First-principles data

a Si dangling bond (backed by three O) near the interface of SiO2 on Si(001) (model 2), 2.6 Å into the amorphous SiO2 from interface 1, total charge 0, reaction: Si• + NH3 → Si-NH2 + H by RPBE (remark: one path at one site in one model; the released atom ends up bonded, not free; an end point may not be fully relaxed; a higher saddle may be missing; more than one step, with one saddle converged; not checked against measurements) => E_TS − E(DB⁰) − E(NH3, gas) 1.48 eV